At the HISS level, a (100)-oriented orthorhombic SrGeOSe2 surface in P2_12_12_1, #19 (9.3 Å thick film) shows an IP of 6.34 eV.
At the PET-OMat-S (machine-learned potential) level, a neutral Au-on-Ca antisite in CaYAu2Ga4 in Amm2 (32-atom cell, from the pure elements) shows a formation energy E_f of 2.04 eV.